Calculated properties

Q: What does OFR2 give for Ag4SnSb [P4mm, #99]?
A: The density of states within about 0.2 eV of the Fermi level is 0.306 states/eV per atom.